Calculations on the reaction N-H* + Hf(MeCp)2Me(OMe) → N-Hf(MeCp)2(OMe)* + CH4 (Hf(MeCp)2Me(OMe) = methoxo(methyl)bis(methylcyclopentadienyl)hafnium) on a-Si3N4 with 4.3 NH2/nm² and 4.3 NH/nm² (1.16 nm² slab cell, gas phase at 10 Pa) with transition-state theory on r2SCAN+rVV10 (remark: this method missed its lab check on sticking probabilities; its edge-sharing tetrahedra may be unusually reactive; one patch of a glass that a learned potential made; the slab has a lower form; with estimated vibrations) yield a base-10 logarithm of the Arrhenius A factor for reaction from the adsorbed precursor state in s⁻¹ at 250 °C of 11.1 and a log10 of the forward rate constant from the adsorbed state (s⁻¹) at 250 °C of 1.8. Calculations on an H atom (neighbours Zn at 1.94 Å (which has 4 O), In at 2.17 Å (5 O); nearest O at 2.21 and 2.25 Å) with the most spin in its sphere at interstitial H (charge 0; as H on metal; nearest metals Zn at 1.9 Å, In at 2.2 Å, Ga at 2.2 Å, Ga at 3.1 Å and Ga at 3.3 Å) in amorphous InGaZnO_x (In/Ga/Zn molar ratio 1/3/2) with HSE06 on r2SCAN geometries (remark: a learned potential made the glass; the structure isn't a minimum in HSE06; this form is never the stable one in HSE06) yield a local s spin magnetization inside the PAW sphere of 0.278 electrons. With optB88-vdW//rev-vdW-DF2, we obtain for the reaction Mo(NH2)Cl* → Mo(NH2)* + Cl* on Mo/N-terminated β-Mo2N(001) (remark: the same calculation in rev-vdW-DF2 missed its lab check; the program warned about an electronic state) a barrier height from the adsorbed reactant to the transition state of 0.77 eV. With DLPNO-CCSD(T)/CBS//B3LYP-D4 plus ωB97M-V/SMD solvation, we obtain for the conversion of NH2OH and Si(OH)2(OSiH3)2 to Si(OH)2(ONH2)(OSiH3) and SiH3(OH) in an aqueous medium (pure water as a continuum only, non-dissociated solutes at 1 mol/L) (remark: checked against only a few measurements) a free energy of reaction ΔGr (T = 25 °C) of 20.8 kJ/mol. Calculations on a zirconium antisite on the silicon site (Zr_Si) in ZrSi [Cmcm] with RPBE + dilute-defect thermodynamics (remark: not checked against measurements) yield an effective defect formation energy in the stoichiometric compound at low temperature of 4.95 eV. Calculations on the anatase phase of TiO2 ((112)-oriented film under +1% biaxial strain, space group C2/c) with PBEsol (remark: not checked against measurements) yield a lowest Γ-point optical phonon frequency (24-atom cell, no LO-TO splitting) of 70 1/cm and a maximum optical phonon frequency at Γ (24-atom cell, LO–TO splitting neglected) of 799 1/cm. With r2SCAN+rVV10 on rescaled rev-vdW-DF2 geometries, we obtain for the Si-terminated tetragonal MoSi2(112) surface with one Si atom at 4.4 Å depth replaced by Cl (remark: the same calculation in rev-vdW-DF2 missed its lab check on pure metals) a ΔE for host + HCl(g) → host with Cl replacing one Si + ½ H2(g) + Si(s) of 4.04 eV. With HISS + transition-state theory with a kT/h prefactor, we obtain for a near-interface Si dangling bond with three O back-bonds at SiO2/Si-strained Si0.75Ge0.25(001) (3.6 Å into the amorphous SiO2 from interface 2, total charge 0, reaction: Si-H + HCl → Si-Cl + H2) (remark: one path at one site in one model; not checked against measurements) a log10 of the ZPE-corrected forward rate constant in s⁻¹ at 125 °C of -9.5, a log10 of the ZPE-corrected forward rate constant in s⁻¹ at 400 °C of -0.1, a log10(k_rev/s⁻¹) with zero-point energy correction at 125 °C of -15.4 and a log10(k_rev/s⁻¹) with zero-point energy correction at 400 °C of -3.6.